Simulation summary

With LAK ΔSCF on r2SCAN geometries, we obtain for a Ga atom (with a share of the trapped electrons; neighbours O at 1.86, 1.87 and 1.91 Å; nearest metal Ga at 2.40 Å; 2.39 Å from the defect) at interstitial H (charge -1; as a hydroxyl; nearest metals Ga at 2.3 Å, Ga at 2.4 Å, Ga at 2.4 Å, Zn at 2.7 Å and Ga at 3.1 Å) in amorphous ternary oxide containing gallium and zinc in a mole ratio of 5 to 1 (remark: not checked against measurements; a learned potential made the glass; metals trap two of the electrons; includes a lasting rearrangement of the glass; without the cell's charged background, about 0.2 eV higher per unit of positive charge) a Ga 2p BE shift vs. mean Ga BE of the defect-free film of -0.95 eV.